First-principles data

Ga4PdSc in Cmcm | DFT-r2SCAN | bulk modulus B: 100 GPa
Rb4Pb3P4S15 in P1 | DFT-PBEsol | ΔE_f: -0.66 eV/atom
MnNaF3 in Fdd2 | r2SCAN+U | density: 3.14 g/cm^3 | decomposition energy (negative if stable): 66 meV atom⁻¹; vs measured: MnNaF3 (Pnma): density 3.48 g/cm³
CuBr in P6_3/mmc | r2SCAN+rVV10 | calculated E_gap: 0.83 eV; vs measured: CuBr (F-43m): band gap 3.08 eV (direct)
Pd2AgRbO4 in I4/mmm | DFT-r2SCAN | net spin moment: 0.00 μB per atom
BaAg2S2 in P-3m1 | DFT-HSE06 | calculated minimum direct band gap: 1.96 eV
PaAcO4 in C2/c | DFT-r2SCAN | net spin moment: 0.00 μB per atom
Ba2OICl in C2/m | r2SCAN+rVV10 | volume per atom: 31.9 Å³/atom